DFT results

With DFT-PBE, we obtain for the (1 1 0) surface of chalcopyrite CuInS2 [I-42d] (film thickness 3.9 Å) a surface energy of 0.32 J/m².

With DFT-PBE, we obtain for the (0 1 0) surface of calcium antimonide CaSb2 [P21/m] (film thickness 10.7 Å) a surface energy of 0.55 J/m².

Calculations on the (1 1 0) surface of zircon-type HfSiO4 (film thickness 7.0 Å) with DFT (LDA) (remark: doubtful: it includes the strain energy of another functional's geometry) yield a surface energy of 1.74 J/m².

Calculations on the (1 1 0) surface of intermetallic CoNiAl2 [P4/mmm] (film thickness 4.0 Å) with EAM (force field) yield a surface energy of 2.57 J/m².